Q: What does r²SCAN give for B2 Mo1 Ru5 Y2 in P4/mbm?
A: The resistivity times mean free path along worst axis is 23.6 ×10⁻¹⁶ Ω m².

Task: estimate the r²SCAN result for NbAs in Pnma.
Answer: resistivity times mean free path along worst axis 37.5 ×10⁻¹⁶ Ω m²

Task: estimate the r²SCAN result for C2 N1 O2 Y6 in C2/m.
Answer: resistivity times mean free path along worst axis 38.2 ×10⁻¹⁶ Ω m²

Task: estimate the r²SCAN result for BaSrPt2 in P-6m2.
Answer: resistivity times mean free path along worst axis 108 ×10⁻¹⁶ Ω m²

Task: estimate the r²SCAN result for Au3 Mn1 Zn4 in C2/m.
Answer: resistivity times mean free path along worst axis 19.2 ×10⁻¹⁶ Ω m²

Task: estimate the r²SCAN result for Au1 C2 Si1 Ta4 in P6̄m2.
Answer: resistivity times mean free path along worst axis 30.1 ×10⁻¹⁶ Ω m²

Q: What does r²SCAN give for Ga5 V6 in P6₃/mmc?
A: The resistivity times mean free path along worst axis is 33.7 ×10⁻¹⁶ Ω m² and the spin polarisation of current is 14 %.

Task: estimate the r²SCAN result for Si1 Zr2 in I4/mmm.
Answer: resistivity times mean free path along worst axis 18.2 ×10⁻¹⁶ Ω m²

Task: estimate the r²SCAN result for As3 Cu1 Ge2 in Imm2.
Answer: resistivity times mean free path along worst axis 281 ×10⁻¹⁶ Ω m²

Q: What does r²SCAN+rVV10 give for In1 Sb2 Te1 in P4/mmm?
A: The resistivity times mean free path along worst axis is 11.3 ×10⁻¹⁶ Ω m².

Task: estimate the r²SCAN result for Cu2 Pt1 in C2/m.
Answer: resistivity times mean free path along worst axis 12.0 ×10⁻¹⁶ Ω m²

Q: What does r²SCAN+rVV10 give for La4 S3 Te2 in Cmce?
A: The resistivity times mean free path along worst axis is 191 ×10⁻¹⁶ Ω m².